* a free-standing (101) film of 12 cation layers cut from polar orthorhombic (Pca21) Hf0.5Zr0.5O2, polar axis c, Hf and Zr in alternate planes, with 3 H2O taken up on each face and 1 × (H⁺ taken off on the positive face and H⁺ added on the negative face) per 37 Å² cell: r2SCAN+rVV10 (remark: not checked against measurements; some molecules are loosely bound and turn easily; sensitive to the arrangement of H) vacuum level at the polarization's positive face minus that at its negative face -0.18 eV, change in ionisation energy from the bare film (from the bulk band edge, mean of both faces) -0.96 eV